Within rMS-RPBEl, TaMn2Ga in P4/mmm (+3.6% biaxial strain in the (001) plane, other dimensions held) is found to have a net magnetization of 0.98 μ_B/atom.
Within DFT (r2SCAN), SnAg<sub>4</sub>Eu in F-43m is found to have a net magnetization of 1.16 μ_B/atom.